* HfZr2TiO8 [I-4, tetragonal]: r2SCAN mass density 6.758 g/cm^3, mean nearest-neighbor separation 1.973 Å, a-axis lattice constant 5.028 Å, c 10.44 Å, mean nearest-neighbour (NN) distance of zirconium for a coordination number of 4 2.126 Å, mean nearest-neighbour (NN) distance of titanium for a coordination number of 4 1.856 Å
* CuAu-ordered InGaP2 [P-4m2]: PBE mass density 4.345 g/cm^3, mean nearest-neighbor separation 2.449 Å, mean nearest-neighbour (NN) distance of indium for a coordination number of 4 2.554 Å, mean nearest-neighbour (NN) distance of gallium for a coordination number of 4 2.415 Å
* Pb3CdSn2TeSe5 [Cmmm, orthorhombic]: PBEsol mass density 7.490 g/cm^3, mean nearest-neighbor separation 2.933 Å, a-axis lattice constant 6.089 Å, lattice parameter b 18.09 Å, c 6.013 Å, mean nearest-neighbour (NN) distance of tellurium for a coordination number of 6 3.044 Å
* HfZrN2 [P4/mmm, tetragonal]: PBEsol mass density 10.66 g/cm^3, mean nearest-neighbor separation 2.263 Å, mean nearest-neighbour (NN) distance of hafnium for a coordination number of 6 2.263 Å, mean nearest-neighbour (NN) distance of zirconium for a coordination number of 6 2.263 Å
* Hf3NbTi4Si8 [Pmm2, orthorhombic]: PBE mass density 6.816 g/cm^3, mean nearest-neighbor separation 2.640 Å, a-axis lattice constant 3.726 Å, lattice parameter b 7.615 Å, c 8.970 Å, mean nearest-neighbour (NN) distance of hafnium for a coordination number of 12 2.881 Å
* Rb4Cl3F [Pm-3m, cubic]: PBEsol mass density 2.975 g/cm^3, mean nearest-neighbor separation 3.194 Å, a-axis lattice constant 6.389 Å, mean nearest-neighbour (NN) distance of fluorine for a coordination number of 6 3.194 Å, mean nearest-neighbour (NN) distance of chlorine for a coordination number of 6 3.194 Å
* NaTaS2O [P4/mmm]: LDA mass density 5.302 g/cm^3, mean nearest-neighbor separation 2.346 Å, mean nearest-neighbour (NN) distance of oxygen for a coordination number of 2 1.915 Å, mean nearest-neighbour (NN) distance of sulfur for a coordination number of 2 2.410 Å
* WMoSTe3 [Pm, monoclinic]: rev-vdW-DF2 mass density 8.105 g/cm^3, mean nearest-neighbor separation 2.574 Å, a-axis lattice constant 5.939 Å, lattice parameter b 3.440 Å, c 13.94 Å, angle between the a and c axes of the conventional cell 92.12 degrees
* B6N3AsP2 [P31m, trigonal]: LDA mass density 3.818 g/cm^3, mean nearest-neighbor separation 1.689 Å, a-axis lattice constant 5.009 Å, c 4.879 Å, mean nearest-neighbour (NN) distance of phosphorus for a coordination number of 4 1.870 Å, mean nearest-neighbour (NN) distance of arsenic for a coordination number of 4 1.951 Å
* Sn2Pb2Ge4SeS7 [Cm, monoclinic]: rVV10 mass density 5.257 g/cm^3, mean nearest-neighbor separation 2.547 Å, a-axis lattice constant 8.858 Å, lattice parameter b 7.916 Å, c 12.06 Å, angle between the a and c axes of the conventional cell 111.5 degrees
* L10 CuNi: PBE mass density 8.934 g/cm^3, mean nearest-neighbor separation 2.509 Å, mean nearest-neighbour (NN) distance of nickel for a coordination number of 12 2.523 Å, mean nearest-neighbour (NN) distance of copper for a coordination number of 12 2.523 Å
* GaSc2AlB2N6 [Cm, monoclinic]: PBE mass density 3.921 g/cm^3, mean nearest-neighbor separation 1.758 Å, a-axis lattice constant 11.16 Å, lattice parameter b 3.122 Å, c 7.215 Å, angle between the a and c axes of the conventional cell 99.93 degrees